compound; symmetry; theory; remark; formation energy [eV/atom]
InGaS3; R32; PBE; doubtful: it includes the strain energy of another functional's geometry; -0.50